Calculated properties

magnesium gallium tantalum oxide (Mg2GaTaO6) (R3, rhombohedral) was studied in DFT-r2SCAN, where its net magnetic moment μ equals 0.0 μB/atom.
Ti5C2N3 (R-3m) was studied in DFT-r2SCAN, where its net magnetic moment μ equals 0.0 μB/atom.
intermetallic CsNa4Bi4 (P4/mmm, tetragonal) was studied in r2SCAN+rVV10, where its net magnetic moment μ equals 0.0 μB/atom.
zinc sulfide (P3m1, trigonal) was studied in DFT-r2SCAN, where its net magnetic moment μ equals 0.0 μB/atom.